First-principles data

## Pd3NiSn6 [P21/c], neutral Sn interstitial, 40-atom cell
hybrid DFT (HSE06) results
D(E) averaged from about 0.4 eV below to about 0.4 eV above E_F: 0.320 states/eV per atom

## Mg2Co3Ga [R-3m], neutral Mg-on-Ga antisite, 24-atom cell
HISS results
D(E) averaged from about 0.4 eV below to about 0.4 eV above E_F: 0.203 states/eV per atom
degree of spin polarisation around E_F: 40.18 %
total spin moment m_s of the cell: 22.56 μB
largest on-site spin moment: 1.960 μB

## Mo3Ni2N [P4132]
hybrid DFT (HSE06) results
remark: doubtful: the average over energy may be far from the value at the Fermi level itself, and can even change the other way
D(E) averaged from about 0.4 eV below to about 0.4 eV above E_F: 0.410 states/eV per atom

## B1 InP, indium-site hafnium, 12.5% Hf
r2SCAN-L results
D(E) averaged from about 0.4 eV below to about 0.4 eV above E_F: 0.354 states/eV per atom